{"compound": "Ba3ZrRu2O9", "space_group": "P63/mmc", "system": "O 1s level, reference: IrO2, in space group 136", "method": "r²SCAN", "binding energy E_B (E_F = 0) [eV]": 528.94, "XPS chemical shift [eV]": -1.06, "core-level shift in the initial-state approximation [eV]": -1.37, "final-state screening contribution to the chemical shift [eV]": 0.31}
{"compound": "ZrTiN2", "space_group": "P4/mmm", "system": "N 1s level, reference: TiN, in space group 225", "method": "r²SCAN", "binding energy E_B (E_F = 0) [eV]": 397.13, "XPS chemical shift [eV]": -0.04, "core-level shift in the initial-state approximation [eV]": -0.03, "final-state screening contribution to the chemical shift [eV]": -0.01}
{"compound": "Zr3Te", "space_group": "I-4", "system": "Te 3d core level, reference: NiTe2, in space group 164", "method": "r²SCAN", "binding energy E_B (E_F = 0) [eV]": 573.73, "XPS chemical shift [eV]": 1.11, "core-level shift in the initial-state approximation [eV]": 0.50, "final-state screening contribution to the chemical shift [eV]": 0.61}
{"compound": "Ca5Zn3", "space_group": "I4/mcm", "system": "Ca 2p level, reference: calcium, in space group 225", "method": "r²SCAN", "binding energy E_B (E_F = 0) [eV]": 345.77, "XPS chemical shift [eV]": -0.43, "core-level shift in the initial-state approximation [eV]": -0.51, "final-state screening contribution to the chemical shift [eV]": 0.07}
{"compound": "Fe3PdN", "space_group": "Pm-3m", "system": "N 1s level, reference: TiN, in space group 225", "method": "r²SCAN", "binding energy E_B (E_F = 0) [eV]": 397.60, "XPS chemical shift [eV]": 0.43, "core-level shift in the initial-state approximation [eV]": 0.50, "final-state screening contribution to the chemical shift [eV]": -0.06}
{"compound": "Pt8In2As", "space_group": "P4/mmm", "system": "As 3d level, reference: arsenic, in space group 166", "method": "r²SCAN", "binding energy E_B (E_F = 0) [eV]": 41.75, "XPS chemical shift [eV]": 0.05, "core-level shift in the initial-state approximation [eV]": 0.21, "final-state screening contribution to the chemical shift [eV]": -0.16}
{"compound": "Fe2MnAl", "space_group": "I4mm", "system": "Al 2p level, reference: aluminium, in space group 225", "method": "r²SCAN", "binding energy E_B (E_F = 0) [eV]": 71.84, "XPS chemical shift [eV]": -0.86, "core-level shift in the initial-state approximation [eV]": -1.13, "final-state screening contribution to the chemical shift [eV]": 0.27}
{"compound": "NiTiTe2", "space_group": "Pmna", "system": "Ti 2p level, reference: titanium, in space group 194", "method": "r²SCAN", "binding energy E_B (E_F = 0) [eV]": 454.39, "XPS chemical shift [eV]": 0.59, "core-level shift in the initial-state approximation [eV]": 0.65, "final-state screening contribution to the chemical shift [eV]": -0.06}